DFT results

- Ge2 Se3 Si1 (P2₁/m, no. 11): r²SCAN with spin-orbit coupling inversion energy by r2SCAN (negative if inverted) 0.07 eV
- Ca1 Ge2 S2 (P3̄m1, no. 164): r²SCAN with spin-orbit coupling inversion energy by r2SCAN (negative if inverted) 0.63 eV
- Ag1 Au1 Se1 (Cmme, no. 67): r²SCAN with spin-orbit coupling inversion energy by r2SCAN (negative if inverted) 1.27 eV
- As2 Ga2 Mg1 S2 Te2 (P3̄m1, no. 164): r²SCAN with spin-orbit coupling inversion energy by r2SCAN (negative if inverted) -0.13 eV